DFT results

- AgBS2 [No. 122], -3% biaxial strain in the (001) plane, other dimensions held: M06-HF computed smallest valence-to-conduction band gap at the same k-point 7.729 eV
- LaAu2B2C [I4/mmm]: vdW-DF3-opt1 N(E) within ~0.2 eV of E_F 0.284 states/eV per atom